r2SCAN+SOC gives the (0 1 0) surface plane of NbWPd₂Si₂ (niobium tungsten palladium silicide) in P2₁/m (3.7 Å thick) a density of states N(E) averaged over approximately EF ± 0.2 eV of 0.604 states/eV per atom.
r²SCAN gives the (101̄0) surface plane of ruthenium monoboride (RuB) in P6₃/mmc (4.9 Å thick) a density of states N(E) averaged over approximately EF ± 0.2 eV of 0.535 states/eV per atom.
PBEsol+D3(BJ) gives the (101̄0) surface plane of tin arsenide (SnAs) in P6₃/mmc (6.9 Å thick) (remark: doubtful) a density of states N(E) averaged over approximately EF ± 0.2 eV of 0.405 states/eV per atom.
TM predicts that the (1 1 0) surface plane of Ti-Mo-Au compound Ti₂MoAu in Fm3̄m (4.5 Å thick) has a density of states N(E) averaged over approximately EF ± 0.2 eV of 1.050 states/eV per atom.
GGA-PBEsol predicts that a film with its surfaces parallel to the (100) planes of La₃B₂N₄ (ca. 7 Å thick, outermost lanthanum exchanged for yttrium) has a density of states N(E) averaged over approximately EF ± 0.2 eV of 0.337 states/eV per atom.
HSE predicts that the (010) surface of PdIn2 in Fddd (12.3 Å film) has a density of states N(E) averaged over approximately EF ± 0.2 eV of 0.352 states/eV per atom.
HSE gives ordered In₀.₂Ga₀.₈P₀.₂Sb₀.₈ in R3m a density of states N(E) averaged over approximately EF ± 0.2 eV of 0.030 states/eV per atom.
HSE gives the (0 0 1) surface plane of UWC₂ (uranium tungsten carbide) in Pnma (16.5 Å thick) a density of states N(E) averaged over approximately EF ± 0.2 eV of 0.422 states/eV per atom.
r2SCAN+D3(BJ) gives the Ti-Rh-Pd compound Ti₅Rh₄Pd in P4/mmm a density of states N(E) averaged over approximately EF ± 0.2 eV of 1.120 states/eV per atom.
r²SCAN predicts that the (010) surface of V5Ni in Cmmm (18.1 Å film) has a density of states N(E) averaged over approximately EF ± 0.2 eV of 1.278 states/eV per atom.
rev-vdW-DF2 predicts that the (101̄0) surface plane of Zr-Rh-Pd-Al compound Zr₃Rh₂PdAl₃ in P6̄2m (18.5 Å thick) has a density of states N(E) averaged over approximately EF ± 0.2 eV of 0.665 states/eV per atom.
r2SCAN+SOC predicts that the (1 0 0) surface plane of ZrNb₂C₂ (zirconium niobium carbide) in Immm (8.1 Å thick) has a density of states N(E) averaged over approximately EF ± 0.2 eV of 0.560 states/eV per atom.
r²SCAN gives CeAl2Ge2 in P-3m1 a density of states N(E) averaged over approximately EF ± 0.2 eV of 0.941 states/eV per atom, a spin polarization P close to the Fermi level of 71.57 % and a largest single-site spin moment (m_max) of 1.065 μ_B.
HISS predicts that the (112̄0) surface plane of Mg-Pd-Zn compound Mg₆Pd₂Zn in P3̄m1 (9.2 Å thick) (remark: doubtful) has a density of states N(E) averaged over approximately EF ± 0.2 eV of 0.313 states/eV per atom.
GGA-PBEsol predicts that the (0 0 1) surface plane of YRuO₄ (yttrium ruthenium oxide) in P2₁/c (3.6 Å thick) (remark: doubtful: this method may have relaxed the cell to another structure than the given one) has a density of states N(E) averaged over approximately EF ± 0.2 eV of 0.934 states/eV per atom.
HSE predicts that the (1 0 0) surface plane of Au-Cu-Zn compound AuCuZn₂ in Pmmn (11.0 Å thick) has a density of states N(E) averaged over approximately EF ± 0.2 eV of 0.286 states/eV per atom.
r²SCAN predicts that the (0 0 1) surface plane of Ti-Co-Zn compound Ti₅Co₆Zn in Immm (12.4 Å thick) (remark: doubtful) has a density of states N(E) averaged over approximately EF ± 0.2 eV of 0.599 states/eV per atom, a spin polarization P close to the Fermi level of 16.95 % and a largest single-site spin moment (m_max) of 1.212 μ_B.
r2SCAN+SOC predicts that the (1 0 1) surface plane of Hf-Pd-Zn compound HfPd₄Zn₅ in P4/mmm (6.0 Å thick) has a density of states N(E) averaged over approximately EF ± 0.2 eV of 0.523 states/eV per atom.
SOGGA gives a film with its surfaces parallel to the (110) planes of Cr-Al compound Cr₄Al (film thickness ~9 Å, {310}-oriented with respect to the parent cubic axes, Mo in place of the outermost Cr) a density of states N(E) averaged over approximately EF ± 0.2 eV of 0.801 states/eV per atom.
HSE predicts that the (0 0 1) surface plane of V-W-Cr compound V₃WCr in C2/m (11.7 Å thick) has a density of states N(E) averaged over approximately EF ± 0.2 eV of 0.622 states/eV per atom.
DFT-LDA predicts that Sr₂PdGe₂ (strontium palladium germanide) in C2/m has a density of states N(E) averaged over approximately EF ± 0.2 eV of 0.535 states/eV per atom.
r²SCAN gives the (1 0 0) surface plane of Mg-Ag-Cu compound MgAg₂Cu in I4/mmm (6.0 Å thick) a density of states N(E) averaged over approximately EF ± 0.2 eV of 0.325 states/eV per atom.
DFT-LDA gives the (001) surface of Ni2GeSi in P21/m (17.0 Å film) a density of states N(E) averaged over approximately EF ± 0.2 eV of 0.353 states/eV per atom.
GGA-PBEsol gives the (100) surface of Zr2TaGe2 in P4/mbm (10.4 Å film) a density of states N(E) averaged over approximately EF ± 0.2 eV of 0.838 states/eV per atom.
HSE gives the (1 1 0) surface plane of Mn-Co-Al compound MnCo₂Al in Fm3̄m (6.0 Å thick) a density of states N(E) averaged over approximately EF ± 0.2 eV of 0.234 states/eV per atom, a spin polarization P close to the Fermi level of 30.97 % and a largest single-site spin moment (m_max) of 3.841 μ_B.
GGA-PBEsol predicts that Zr₆CuAs₂ (zirconium copper arsenide) in P6̄2m has a density of states N(E) averaged over approximately EF ± 0.2 eV of 0.933 states/eV per atom, a shear modulus (VRH average) of 68.63 GPa, an aggregate Young's modulus Y (VRH) of 175.4 GPa, a C11 of 220.3 GPa, a C12 of 93.13 GPa and a C13 of 90.70 GPa.
WC predicts that the Ti-Ru-Cu compound Ti₃Ru₂Cu in P4/mmm has a density of states N(E) averaged over approximately EF ± 0.2 eV of 0.720 states/eV per atom.
r2SCAN+rVV10 predicts that a layered perovskite Sr₂VO₄(0 0 1) slab (18.9 Å thick) has a density of states N(E) averaged over approximately EF ± 0.2 eV of 0.324 states/eV per atom, a spin polarization P close to the Fermi level of 97.86 % and a largest single-site spin moment (m_max) of 1.017 μ_B.
PBEsol+D3(BJ) gives the (1 1 0) surface plane of Cu-Zn-Al compound Cu₄Zn₄Al in I4/mmm (11.0 Å thick) (remark: doubtful) a density of states N(E) averaged over approximately EF ± 0.2 eV of 0.260 states/eV per atom.
GGA-PBEsol predicts that the (1 0 1) surface plane of Fe-Co-Al compound FeCo₂Al₃ in P4/mmm (10.7 Å thick) has a density of states N(E) averaged over approximately EF ± 0.2 eV of 0.625 states/eV per atom, a spin polarization P close to the Fermi level of -15.67 % and a largest single-site spin moment (m_max) of 1.901 μ_B.
GGA-PBEsol predicts that the (1 0 0) surface plane of Y-Ti-Ir-Al compound YTiIr₂Al in I4̄m2 (6.0 Å thick) has a density of states N(E) averaged over approximately EF ± 0.2 eV of 0.584 states/eV per atom.
GGA-PBEsol gives a (100) film of AuIn3 (about 10 Å thick, with Cu for the outermost In) (remark: doubtful: the cells may differ in a second way, such as a distortion that only some of them made, so their differences needn't come from the stated change) a density of states N(E) averaged over approximately EF ± 0.2 eV of 0.480 states/eV per atom.